First-principles data

According to transition-state theory on rev-vdW-DF2//r²SCAN+rVV10, the reaction H* + H* → H2(g) (recombinative desorption) at two neighbouring atoms of a step's edge (Ge-H and Ge-H) on stepped Si(001)-2x1:H surface, SB steps, no rebonding at the edge (4.73 nm² cell) (remark: r2SCAN+rVV10 missed its lab check on barriers; a spin crossing wasn't calculated; a state with two lone dangling bonds may have a lower, spin-polarized form) has a common logarithm of the reaction rate constant over the barrier (s⁻¹) at T = 400 °C of 2.0, a common logarithm of the reaction rate constant over the barrier (s⁻¹) at T = 600 °C of 4.7, a common logarithm of the reaction rate constant over the barrier (s⁻¹) at T = 800 °C of 6.4 and a common logarithm of the reaction rate constant over the barrier (s⁻¹) at T = 1000 °C of 7.6.

According to transition-state theory on RPBE//r²SCAN+rVV10, the reaction Cl* + H* → HCl(g) (recombinative desorption) at the two atoms of one dimer (Ge-Cl and Ge-H) on otherwise clean Ge (001)-2×1 surface with +1.5% in-plane lattice strain (2.64 nm² cell) (remark: r2SCAN+rVV10 missed its lab check on barriers; the products lie above the transition state) has a common logarithm of the reaction rate constant over the barrier (s⁻¹) at T = 300 °C of 1.3, a common logarithm of the reaction rate constant over the barrier (s⁻¹) at T = 400 °C of 3.1 and a common logarithm of the reaction rate constant over the barrier (s⁻¹) at T = 500 °C of 4.4.

At the transition-state theory on HSE06-D3(BJ)//r²SCAN+rVV10 level, the reaction O-H* + SiH3(NSi2H6) → O-SiH2(NSi2H6)* + H2 (first ligand exchange) on OH-terminated amorphous SiO2 (4.1 OH/nm²) (1.45 nm² cell) (remark: r2SCAN+rVV10 missed its lab check on barriers; one patch of a glass that a learned potential made) shows a log10[k(300 °C)/s⁻¹], starting from the adsorbed state of -1.3 and a log10[k(400 °C)/s⁻¹], starting from the adsorbed state of 0.6.

According to transition-state theory on HSE06-D3(BJ)//r²SCAN+rVV10 with a ωB97M-V cluster correction, the reaction BCl3(g) → BCl2* + Cl* (dissociative adsorption) at the two atoms of one dimer (bare Si and bare Si) on 2×1-reconstructed Si(001) with all other surface sites terminated by Cl (2.36 nm² cell) (remark: r2SCAN+rVV10 missed its lab check on barriers; a barrierless path may exist) has a base-10 log of the elementary-step rate constant, in s⁻¹, from the adsorbed initial state at 800 °C of 11.2 and a base-10 log of the elementary-step rate constant, in s⁻¹, from the adsorbed initial state at 1000 °C of 11.3.

According to transition-state theory on r²SCAN+rVV10, the ligand transfer O* + MoF6 → O-MoF5* + F*, which hands F to a top Ga atom (originally bonded to 3 O) on bare beta-Ga2O3(010) (1.37 nm² cell) (remark: not checked against measurements; a surface atom is also pulled from its site; the surface is metastable, as it has a lower form) has a log10 of the kinetic constant in s⁻¹ for the adsorbed molecule passing over the barrier at 150 °C of 5.2, a log10 of the kinetic constant in s⁻¹ for the adsorbed molecule passing over the barrier at 250 °C of 6.6 and a log10 of the kinetic constant in s⁻¹ for the adsorbed molecule passing over the barrier at 350 °C of 7.6.

According to transition-state theory on HSE06-D3(BJ)//r²SCAN+rVV10 with a ωB97M-V cluster correction, the etch step (*N)2SiF2 + HF(g) + H2O(g) → (*N)SiF3 + *NH + H2O(g) (HF breaking the Si-N back bond, with H2O as the proton's relay; once the site has reacted with 1 HF) on amorphous Si3N4 with 4.3 NH2 and 4.3 NH per nm² (at the Si that starts bonded to F at 1.59, F at 1.61, N at 1.73 and N at 1.75 Å, whose 1.73 Å bond breaks, 1.16 nm² cell) (remark: r2SCAN+rVV10 missed its lab check on barriers; its edge-sharing tetrahedra may be unusually reactive; one patch of a glass that a learned potential made; one site of one small amorphous model; the surface is metastable, as it has a lower form) has a log base 10 of the per-second reaction rate constant of the adsorbed species at 25 °C of -11.4, a log base 10 of the per-second reaction rate constant of the adsorbed species at 250 °C of -1.7 and a log base 10 of the per-second reaction rate constant of the adsorbed species at 600 °C of 3.5.

At the transition-state theory on r²SCAN+rVV10 level, the reaction Mg(C5H5)2(g) + H* → MgC5H5* + C5H6(g) (exchange with a surface group; the molecule's C atom bonds to the surface group's H atom, and the rest of the molecule stays on the surface) at a surface N adatom on H-covered 2×2 In0.25Ga0.75N(0001) with adsorbed N adatoms (1.11 nm² cell) (remark: not checked against measurements; one random arrangement of the alloy; the products lie above the transition state) shows a log10[k(700 °C)/s⁻¹], starting from the adsorbed state of 3.6, a log10[k(900 °C)/s⁻¹], starting from the adsorbed state of 5.2 and a log10[k(1100 °C)/s⁻¹], starting from the adsorbed state of 6.3.

According to transition-state theory on HSE06-D3(BJ)//r²SCAN+rVV10, the reaction H* + H* → H2(g) (recombinative desorption) at neighbouring atoms of two dimers in one row (Si-H and Si-H) on H-covered Si(001)-2×1, with one C atom just under the site (2.36 nm² cell) (remark: r2SCAN+rVV10 missed its lab check on barriers) has a common logarithm of the reaction rate constant over the barrier (s⁻¹) at T = 400 °C of -6.2, a common logarithm of the reaction rate constant over the barrier (s⁻¹) at T = 600 °C of -1.6, a common logarithm of the reaction rate constant over the barrier (s⁻¹) at T = 800 °C of 1.2 and a common logarithm of the reaction rate constant over the barrier (s⁻¹) at T = 1000 °C of 3.2.

At the transition-state theory on r²SCAN+rVV10 level, the reaction O-H* + O-GaMe2* → (O)2GaMe* + CH4 (later ligand exchange; following O-H* + GaMe3 → O-GaMe2* + CH4; the grafted Ga is bonded to one O and one OH of the surface) on hydroxylated wurtzite ZnO(0001), with 5.6 bridging OH per nm² (1.08 nm² cell) (remark: this method missed its lab check on barriers; may be largely strain; the polar slab has an unscreened field) shows a log10 of the rate constant in s⁻¹ from an intermediate at 100 °C of -1.1, a log10 of the rate constant in s⁻¹ from an intermediate at 200 °C of 1.7, a log10 of the rate constant in s⁻¹ from an intermediate at 300 °C of 3.6 and a log10 of the rate constant in s⁻¹ from an intermediate at 400 °C of 4.8.

According to transition-state theory on rev-vdW-DF2//r²SCAN+rVV10, the reaction H* + H* → H2(g) (recombinative desorption) at two bonded surface atoms (Ga-H and N-H) on otherwise uncovered (10-10) surface of GaN (1.32 nm² cell) (remark: r2SCAN+rVV10 missed its lab check on barriers) has a common logarithm of the reaction rate constant over the barrier (s⁻¹) at T = 700 °C of 1.6, a common logarithm of the reaction rate constant over the barrier (s⁻¹) at T = 900 °C of 3.7 and a common logarithm of the reaction rate constant over the barrier (s⁻¹) at T = 1100 °C of 5.1.